- Fe2VNb in No. 123: PBEsol lowest optical phonon at the zone centre (negative if imaginary) 145.1 cm⁻¹